First-principles data

formula & system & theory & remark & result \\
\hline
interstitial C near the polar-face SiO2/4H-SiC interfaces, model 3 & 0.6 Å into the amorphous SiO2 from interface 2, the C face, (000-1), of 4H-SiC against SiO2, bonded to 1 C + 1 O at charge +2, bonded to 1 C + 1 H + 2 Si at charge -2 & HSE06 & one site in one model; includes a wider rearrangement of the stack; the defect moves or rebonds away from this site; not converged with the cell's size; this method missed its lab check; includes rebonding & optical transition level for charge +2 → +1 above E_V of 4H-SiC 3.05 eV; relaxation energy after the vertical transition from charge +2 to +1 2.77 eV; ΔQ = (Σ m_i ΔR_i²)^½ between charge states +2 and +1 15.0 amu^½ Å \\
H_i in a-Sn-Zn-O (Sn:Zn = 1:1) & sample #2, 155 atoms & HSE06 (relaxed in HSE06) + transition-state theory with r2SCAN prefactors & a learned potential made the glass; the activation energy is too high, to judge by measurements on In-Ga-Zn oxides & log10 diffusion coefficient (cm²/s) of the defect with charge +1 at T = 100 °C -17.2; log10 diffusion coefficient (cm²/s) of the defect with charge +1 at T = 200 °C -14.0; log10 diffusion coefficient (cm²/s) of the defect with charge +1 at T = 300 °C -11.9; log10 diffusion coefficient (cm²/s) of the defect with charge +1 at T = 400 °C -10.5 \\